Computed values

Crystal & System & Functional & Remark & Static sublimation energy (no vibrations) [kJ/mol] & Sublimation enthalpy at 298 K [kJ/mol] & D4 dispersion part of the static sublimation energy [kJ/mol] \\
\hline
sublimation Hf2(C6H18N4Si)2(NMe2)4(s) → Hf2(C6H18N4Si)2(NMe2)4(g) (C6H18N4Si has SMILES CN(C)[Si]([N-2])(N(C)C)N(C)C) & molecular solid, space group: P21/c, formula units per primitive cell: 2 & r2SCAN-D4//rev-vdW-DF2 & the same calculation in rev-vdW-DF2 missed its lab check on differences between like compounds & 168.6 & 165.1 & 113.8 \\